DFT results

Compound  Space group  Functional  Specific surface energy [J m⁻²]
YPd₄HgCd(151) surface  #65  DFT (LDA)  1.5